{"formula": "Dy3CdO2(BH4)2Br4F", "sg": "P3", "case": "(0001) surface, against: GaAs", "xc": "band alignment (HSE06, as a correction to r2SCAN+rVV10)", "remark": "4f levels left out", "barrier for electrons from GaAs by HSE06 at the most stable face [eV]": 0.58, "barrier for holes from GaAs by HSE06 at the most stable face [eV]": 2.65, "limiting barrier from GaAs by HSE06 [eV]": 0.58}
{"formula": "Pb₃O₂(OH)₂·H₂O", "sg": "P4₂/nmc", "case": "(101) face, against: GaAs", "xc": "band alignment (HSE06, as a correction to r2SCAN+rVV10)", "barrier for electrons from GaAs by HSE06 at the most stable face [eV]": 2.22, "barrier for holes from GaAs by HSE06 at the most stable face [eV]": 0.30, "limiting barrier from GaAs by HSE06 [eV]": 0.30}
{"formula": "MoNa₄O₄Te", "sg": "P4̄2m", "case": "(101) face, against: GaAs", "xc": "band alignment (HSE06, as a correction to r2SCAN+rVV10)", "barrier for electrons from GaAs by HSE06 at the most stable face [eV]": 2.10, "barrier for holes from GaAs by HSE06 at the most stable face [eV]": -0.56, "limiting barrier from GaAs by HSE06 [eV]": -0.56}
{"formula": "PrCsTe₂", "sg": "R3̄m", "case": "(101̄4) face, against: GaAs", "xc": "band alignment (HSE06, as a correction to r2SCAN+rVV10)", "remark": "4f levels left out", "barrier for electrons from GaAs by HSE06 at the most stable face [eV]": 1.00, "barrier for holes from GaAs by HSE06 at the most stable face [eV]": -0.54, "limiting barrier from GaAs by HSE06 [eV]": -0.54}
{"formula": "Pb₂K₂O₃", "sg": "I2₁3", "case": "(301) face, against: GaAs", "xc": "band alignment (HSE06, as a correction to r2SCAN+rVV10)", "remark": "from the mean of two faces 0.3 eV apart; about 1.0 eV less on a face of like energy", "barrier for electrons from GaAs by HSE06 at the most stable face [eV]": 2.83}
{"formula": "MoCdSrBaO₆", "sg": "R3̄", "case": "(0001) face, against: GaAs", "xc": "band alignment (HSE06, as a correction to r2SCAN+rVV10)", "remark": "about 1.2 eV less on a face of like energy", "barrier for electrons from GaAs by HSE06 at the most stable face [eV]": 1.96}